DFT results

Formula, Space group, System, Theory, Remark, Result
m-ZrO2, -, "complex of a Cl-for-O substitution and a Sc-for-Zr substitution, charge -1, spin 1/2, on the O site with 3 Zr at a mean 2.09 Å, about C1 symmetry, nucleus: Zr with 7 O at 2.03 to 2.30 Å, 4.0 Å from the atom with the most spin", DD-PBE0 on HSE06 geometries, -, integrated spin magnetization in the atom's Voronoi volume 0.024 electrons
monoclinic HfO2, -, "Rh at an interstitial site, charge +2, spin 1/2, about Ci symmetry, nucleus: Rh with 4 O at 2.00 to 2.01 Å and 2 Hf at 2.57 Å, part of the defect and with the most spin", r2SCAN on HSE06 geometries, -, integrated spin magnetization in the atom's Voronoi volume 0.788 electrons
hafnon (HfSiO4), -, "complex of a Ti-for-Hf substitution and a missing O atom, charge -2, spin 1, about Cs symmetry, nucleus: Ti with 6 O at 2.21 to 2.55 Å, part of the defect and with the most spin", DD-PBE0 on HSE06 geometries, -, integrated spin magnetization in the atom's Voronoi volume 1.660 electrons
cubic Y2O3, -, "complex of a Ge-for-Y substitution and a Si-for-Y substitution, charge +1, spin 1/2, on the Y site with 6 O at a mean 2.28 Å and the Y site with 6 O at a mean 2.28 Å, about C1 symmetry, nucleus: Ge with 3 O at 1.82 to 1.89 Å, part of the defect and with the most spin", r2SCAN on HSE06 geometries, this charge is never the stable one, integrated spin magnetization in the atom's Voronoi volume 0.484 electrons
4H-SiC, -, "complex of a Be-for-Si substitution and a vanadium-for-Si substitution, 4H polytype, charge 0, spin 1/2, on the hexagonal site of Si and the quasi-cubic site of Si, about C1 symmetry, nucleus: Si with 4 C at 1.86 to 1.90 Å, 1.86 Å from the atom with the most spin, the 3rd highest in isotropic coupling's size of 3 such", DD-PBE0 on HSE06 geometries, -, integrated spin magnetization in the atom's Voronoi volume 0.004 electrons
β-Si3N4, -, "Ag-for-Si substitution, charge +1, spin 2, about Cs symmetry, nucleus: Si with 4 N at 1.69 to 1.74 Å, 3.6 Å from the atom with the most spin, mean of 2 alike", DD-PBE0 on HSE06 geometries, the ground state is unsure, integrated spin magnetization in the atom's Voronoi volume 0.007 electrons
zinc-blende GaP, F-43m, "Zr on Ga's site, charge -1, spin 1, about Td symmetry, nucleus: P with 4 Ga at 2.35 to 2.36 Å, 9.74 Å from the atom with the most spin, mean of 12 alike", r2SCAN on HSE06 geometries, -, integrated spin magnetization in the atom's Voronoi volume 0.003 electrons
C, Fd-3m, "Cd on C's site, charge -1, spin 1/2, about C3v symmetry, nucleus: Cd with 12 C at 1.90 to 2.60 Å, part of the defect, 1.94 Å from the atom with the most spin", r2SCAN on HSE06 geometries, -, integrated spin magnetization in the atom's Voronoi volume 0.115 electrons
rutile TiO2, P42/mnm, "Ag on Ti's site, charge -2, spin 1/2, about C2h symmetry, nucleus: Ti with 6 O at 1.87 to 2.05 Å, 3.49 Å from the atom with the most spin, mean of 2 alike", PBEsol on HSE06 geometries, -, integrated spin magnetization in the atom's Voronoi volume 0.019 electrons
hexagonal La2O3, -, "complex of a Si-for-La substitution and a missing O atom, charge 0, spin 1/2, on the O site with 4 La at a mean 2.39 Å, about Cs symmetry, nucleus: Si with 3 O at 1.71 to 1.74 Å, part of the defect, 3.96 Å from the atom with the most spin", PBEsol on HSE06 geometries, this charge is never the stable one, integrated spin magnetization in the atom's Voronoi volume 0.009 electrons
wurtzite GaN, P63mc, "B on Ga's site next to Mn on Ga's site, charge 0, spin 2, about C1 symmetry, nucleus: Ga with 4 N at 1.95 to 1.96 Å, 3.18 Å from the atom with the most spin", HSE06, -, integrated spin magnetization in the atom's Voronoi volume 0.007 electrons; integrated s spin density inside the atomic PAW sphere 0.003 electrons; atomic p spin population ρ_p (PAW sphere) 0.003 electrons; d-orbital spin population in the atom's PAW sphere 0.001 electrons
zinc-blende Si0.5Ge0.5, F-43m, "Hg-for-Si substitution, an ordered alloy, charge -1, spin 1/2, about Cs symmetry, nucleus: Ge with 3 Si at 2.37 to 2.38 Å and 1 Hg at 2.63 Å, with the most spin", PBEsol on HSE06 geometries, sensitive to the k-mesh, integrated spin magnetization in the atom's Voronoi volume 0.194 electrons
alpha-Al2O3, R-3c, "complex of a Hf-for-Al substitution and a missing Al atom, charge -3, spin 1/2, about C1 symmetry, nucleus: Al with 6 O at 1.81 to 2.03 Å, 3.57 Å from the atom with the most spin", HSE06, -, integrated spin magnetization in the atom's Voronoi volume 0.004 electrons; integrated s spin density inside the atomic PAW sphere 0.003 electrons; atomic p spin population ρ_p (PAW sphere) 0.002 electrons; d-orbital spin population in the atom's PAW sphere 0.001 electrons
Ge, -, "complex of Si on a lattice site and H at an interstitial site, at the measured lattice, charge 0, spin 1/2, about C3v symmetry, nucleus: Ge with 4 Ge at 2.44 to 2.45 Å, 8.41 Å from the atom with the most spin, mean of 3 alike", PBEsol on HSE06 geometries, this charge is never the stable one; probably depends on the cell's size, integrated spin magnetization in the atom's Voronoi volume 0.008 electrons
In1 P1, -, "complex of a N-for-P substitution and a missing In atom, charge -2, spin 1/2, about Cs symmetry, nucleus: P with 3 In at 2.55 to 2.56 Å, with the most spin", r2SCAN on HSE06 geometries, -, integrated spin magnetization in the atom's Voronoi volume 0.720 electrons
Si, -, "complex of Bi on a lattice site and S on a lattice site, charge 0, spin 1/2, about Cs symmetry, nucleus: Si with 4 Si at 2.36 to 2.37 Å, 5.85 Å from the atom with the most spin, mean of 2 alike", r2SCAN on HSE06 geometries, probably depends on the cell's size, integrated spin magnetization in the atom's Voronoi volume 0.010 electrons
ordered Hf0.5Zr0.5O2, Pc, "complex of a W-for-Hf substitution and a missing O atom, polar orthorhombic phase, Hf and Zr in alternate (001) planes, charge 0, spin 1, on the O site with 2 Hf and 2 Zr at a mean 2.19 Å, about C1 symmetry, nucleus: Hf with 6 O at 2.01 to 2.22 Å, 3.52 Å from the atom with the most spin", HSE06, -, integrated spin magnetization in the atom's Voronoi volume -0.021 electrons; atomic p spin population ρ_p (PAW sphere) -0.001 electrons; d-orbital spin population in the atom's PAW sphere -0.006 electrons
alpha-quartz GeO2, P3121, "complex of an Al-for-Ge substitution and a F-for-O substitution, charge -1, spin 1/2, about C1 symmetry, nucleus: F with 1 Al at 1.73 Å, part of the defect, 2.29 Å from the atom with the most spin", PBEsol on HSE06 geometries, this charge is never the stable one, integrated spin magnetization in the atom's Voronoi volume 0.113 electrons
rutile SnO2, P42/mnm, "Pd-for-Sn substitution, charge +1, spin 1/2, about C2v symmetry, nucleus: Sn with 6 O at 2.02 to 2.27 Å, 2.27 Å from the atom with the most spin, mean of 2 alike", r2SCAN on HSE06 geometries, -, integrated spin magnetization in the atom's Voronoi volume -0.004 electrons